{"compound": "Ba2 Br1 Lu1 S3", "space_group": "P4/nmm", "method": "r2SCAN+rVV10", "mn* parallel to the (001) plane [mₑ]": 0.26}
{"compound": "ZrPdPtIn", "space_group": "F-43m", "method": "DFT-r2SCAN", "remark": "metallic, and in good metals electrons carry most of the heat", "bulk-to-shear modulus ratio": 5.15, "compressional wave velocity [km s⁻¹]": 4.20, "transverse elastic wave velocity vt [km s⁻¹]": 1.65, "mean sound velocity vm [km s⁻¹]": 1.87, "Debye temperature θD [K]": 213, "κL,min [W/(m·K)]": 0.61}
{"compound": "NaZnPSe4", "space_group": "I-4", "method": "r2SCAN+rVV10 shifted to the HSE06 gap", "ordinary-ray index of refraction at a wavelength of 589 nm": 2.50, "real part of the refractive index for E ∥ c at 589 nm": 2.33}
{"compound": "Na2 Np1 Sb1 Se4", "space_group": "P2/m", "method": "r2SCAN+rVV10", "V/N [Å^3/atom]": 26.1}